Simulation summary

Within EAM (force field), hcp Ag (P6₃/mmc) (ε_[0001] = -0.5%, uniaxial) is found to have an energy difference ΔE with respect to the unstrained lattice of 0.189 meV atom⁻¹ and an axial stress under uniaxial loading (tensile positive) of -0.705 GPa.
wurtzite ZnS (P63mc) was studied in MS2, where its computed smallest direct gap equals 2.564 eV. Measurements on it find a band gap of 3.91 eV (2H, 2 K, gap at Gamma).
Within GW (G₀W₀@PBE), ScYO₃ (P3m1) is found to have a computed smallest direct gap of 5.975 eV.
Zr₃V₂CN₄ (R-3m) was studied in PET-OMat-S (machine-learned potential), where its isotropic shear modulus μ (Hill approximation) equals 132.5 GPa, its VRH-averaged elastic modulus E equals 335.0 GPa, its C11 equals 401.9 GPa, its C12 equals 150.2 GPa, its C13 equals 152.5 GPa and its C33 equals 415.2 GPa.